Pd2Ni in C2/m, Au substituting for Pd (12-fold site), 1 in 24 by MACE-MPA-0 (machine-learned potential) -> substitution energy 0.00 eV
V$_8$Sn, thin (101)-oriented layer, thickness ≈ 12 Å, indexed as {310} in the underlying cubic cell by r2SCAN -> electronic DOS in a window of about ±0.2 eV centered on the Fermi energy 1.029 states/eV per atom
CdZnS$_2$ in Pmc2$_1$, no. 26 by r2SCAN -> average volume per atom 22.3 Å3/atom
CaRuGa$_2$ in R$\bar{3}$m, no. 166, neutral ruthenium monovacancy (V$_\text{Ru}$), supercell size: 32 atoms by PBEsol -> electronic DOS in a window of about ±0.4 eV centered on the Fermi energy 0.508 states/eV per atom
Ba$_4$Se$_3$Te in Pmmm, no. 47 by DD-r²SCANH -> computed bandgap energy 3.12 eV
BeTlCl3 in C2/m, (001) surface, 10.5 Å film by HSE06 -> avg. NN distance r$_{NN}$ 2.229 angstrom, vertical distance between the film's topmost and bottommost nuclei 7.865 angstrom, minimum interatomic distance 1.966 angstrom
CaPb$_2$Te$_3$ in Immm, no. 71, (0 1 0) surface, 9.6 Å thin film by SevenNet-0 (machine-learned potential) -> surface energy γ 0.20 J/m2
Mn$_2$Fe$_4$CoNiPd$_4$ in Pmm2, no. 25 by PET-OMat-S (machine-learned potential) -> bulk modulus 114 GPa
W$_3$Rh$_5$ in Amm2, no. 38, niobium-for-tungsten substitution (Nb$_\text{W}$) (site 1 of 3), 1 out of 12 by PBEsol -> electronic DOS in a window of about ±0.4 eV centered on the Fermi energy 0.752 states/eV per atom
Ta3In in P4/mmm by r2SCAN -> electronic DOS in a window of about ±0.2 eV centered on the Fermi energy 0.528 states/eV per atom, Fermi velocity averaged over the Fermi surface 4.021 10⁵ m/s
HfZr$_3$N$_4$ in P4/mmm, no. 123 by GAM -> electronic DOS in a window of about ±0.4 eV centered on the Fermi energy 0.343 states/eV per atom
TiTaAlN in P$\bar{6}$m2, no. 187 by r²SCAN+SOC -> electronic DOS in a window of about ±0.4 eV centered on the Fermi energy 0.415 states/eV per atom
SnGe$_5$N$_8$ in I$\bar{4}$, no. 82, neutral tin antisite on the germanium site (Sn$_\text{Ge}$) (site 2 of 2), supercell size: 28 atoms, reference: pure elements by PBEsol -> ΔE$_f$ 0.54 eV
Nb3Te2 in I4/mmm, sheet, 1 layer by HSE06+D3(BJ) -> computed bandgap energy 0.00 eV
Y$_2$TeSe in P6$_3$/mmc, no. 194, iodine-for-selenium substitution (I$_\text{Se}$), 1 out of 8 by OFR2 -> electronic DOS in a window of about ±0.4 eV centered on the Fermi energy 0.434 states/eV per atom
SmB2C2 in P4/mbm, (101) face, 7.6 Å thick by PBEsol -> surface energy γ 1.98 J/m2
Pd$_2$Ge in P31m, no. 157, copper-for-palladium substitution (Cu$_\text{Pd}$) (11-fold site), 1 out of 18 by r2SCAN -> electronic DOS in a window of about ±0.4 eV centered on the Fermi energy 0.196 states/eV per atom
Y$_2$Ni$_6$B in Fm$\bar{3}$m, no. 225, (1 1 1) surface, 13.4 Å thin film by PBEsol -> workfunction 3.89 eV
TiTaNbCo$_9$ in Amm2, no. 38, neutral cobalt monovacancy (V$_\text{Co}$) (next to 8 Co, 1 Nb, 1 Ta and 2 Ti), supercell size: 24 atoms, reference: pure elements by r2SCAN (remark: doubtful: the cells may differ in a second way, such as a distortion that only some of them made, so their differences needn't come from the stated change) -> ΔE$_f$ 2.05 eV
Y$_4$CNO$_2$ in I4/mmm, no. 139, neutral nitrogen antisite on the carbon site (N$_\text{C}$), supercell size: 32 atoms, reference: pure elements by MS0 (remark: doubtful: it includes the strain energy of another functional's geometry) -> ΔE$_f$ -2.26 eV
CdZn$_2$O$_3$ in I$\bar{4}$m2, no. 119, (1 0 0) surface, 8.3 Å thin film by HSE06 -> ionization energy 6.39 eV
Mg3Zn2CdSe3Te3 in Cm by PET-MAD-S 1.6 (machine-learned potential) -> enthalpy of formation -1.00 eV per atom
SrCaSn, thin (110)-oriented layer, ≈11 Å thick, Ca → Mg substitution at the outermost Ca sites by TASK -> electron affinity 2.27 eV
magnesium monosulfide in F$\bar{4}$3m, no. 216, neutral lithium interstitial defect (Li$_\text{i}$), 54-site supercell, μ_Mg at the Mg-rich limit by PBEsol (remark: doubtful) -> ΔE$_f$ 0.52 eV
Pt$_3$AuAs$_8$ in R$\bar{3}$, no. 148, neutral arsenic monovacancy (V$_\text{As}$) (next to 1 As and 3 Pt), supercell size: 24 atoms, reference: pure elements by PBEsol -> ΔE$_f$ 2.65 eV
trilithium tantalate in C2/m, no. 12, (0 1 0) surface, 7.6 Å thin film by mBEEF -> electron affinity 4.95 eV
Ruddlesden-Popper Ba$_2$ZrO$_4$ in I4/mmm, no. 139, gold-for-zirconium substitution (Au$_\text{Zr}$), 1 out of 5 by MACE-MPA-0+D3(BJ) (machine-learned potential) -> substitution energy 10.87 eV
Co3AuN in Pm-3m, neutral Au vacancy, 35-atom cell by PBEsol+DMFT -> largest local d moment surviving at long times in the paramagnet 1.098 Bohr magnetons, largest instantaneous d-shell magnetic moment 1.690 Bohr magnetons
Co2Ni3Al2 in C2/m, (100) surface, 7.5 Å film by HISS -> computed bandgap energy 0.00 eV
CaZnIn$_5$ in P4/mmm, no. 123 by SG4 -> electronic DOS in a window of about ±0.4 eV centered on the Fermi energy 0.426 states/eV per atom
Ba2NiCu in R3m, neutral Ba vacancy (site 2 of 2), 28-atom cell, from the pure elements by HSE06 (remark: doubtful: it includes the strain energy of another functional's geometry) -> ΔE$_f$ 1.65 eV
Nb$_2$ReWSe$_8$ in Cm, no. 8 by r²SCAN+D3(BJ) -> average volume per atom 20.9 Å3/atom